r2SCAN+U shifted to the HSE06 gap gives MoSiP3O11 (No. 167) an E_onset (direct absorption, α = 1/μm) of 4.50 eV, a calculated optical absorption onset relative to E_g of 0.13 eV, an E_onset (direct absorption, α = 10/μm) of 6.36 eV, a coefficient of direct absorption for 589 nm light of 0.00 per μm and a photovoltaic efficiency limit of a 0.5 μm film from direct optical transitions of 0.0 %.

r2SCAN meta-GGA predicts that ScLaSrO4 (No. 36) has a La quadrupolar coupling magnitude of 72.8 MHz, a highest zero-field quadrupole resonance frequency of the La nuclei of 15.4 MHz, a principal EFG component V_zz at the Sc site of 3.80 ×10²¹ V/m², an EFG asymmetry (Sc) of 0.48, a Sc quadrupolar coupling magnitude of 20.2 MHz and a highest zero-field quadrupole resonance frequency of the Sc nuclei of 4.23 MHz.

r2SCAN meta-GGA predicts that BeRaSiO4 (No. 8) has an average atomic basin volume of radium from Bader analysis of 28.4 Å3, an average atomic basin volume of beryllium from Bader analysis of 1.3 Å3, an average atomic basin volume of silicon from Bader analysis of 2.8 Å3 and an average atomic basin volume of oxygen from Bader analysis of 16.3 Å3.

r2SCAN+rVV10 gives AlBi3Te6 (No. 36) a principal EFG component V_zz at the Al site of -1.21 ×10²¹ V/m², an EFG asymmetry (Al) of 0.08, an Al quadrupolar coupling magnitude of 4.28 MHz and a highest zero-field quadrupole resonance frequency of the Al nuclei of 1.28 MHz.

r2SCAN meta-GGA gives SnAlSc4N (No. 63) an average atomic basin volume of scandium from Bader analysis of 12.3 Å3, an average atomic basin volume of aluminum from Bader analysis of 37.1 Å3, an average atomic basin volume of tin from Bader analysis of 40.2 Å3 and an average atomic basin volume of nitrogen from Bader analysis of 14.0 Å3.

r2SCAN+U+rVV10 gives VMg5Cl12 (No. 12) a Weiss constant θ of -3.9 K.

r2SCAN meta-GGA gives GaVTiC (No. 164) an average atomic basin volume of titanium from Bader analysis of 9.4 Å3, an average atomic basin volume of vanadium from Bader analysis of 9.7 Å3, an average atomic basin volume of gallium from Bader analysis of 19.8 Å3 and an average atomic basin volume of carbon from Bader analysis of 11.7 Å3.

r2SCAN meta-GGA gives In3RhLa2 (No. 25) an intraband plasma frequency of 3.30 eV, an rms Fermi velocity ⟨v_F²⟩^(1/2) of 4.00 ×10⁵ m/s, a ρλ of 19.9 ×10⁻¹⁶ Ω m², a lowest free-carrier plasma energy of 2.16 eV, a plasma frequency along the direction where it is highest of 4.56 eV and a resistivity scaling figure of merit ρλ for the best axis of 11.4 ×10⁻¹⁶ Ω m².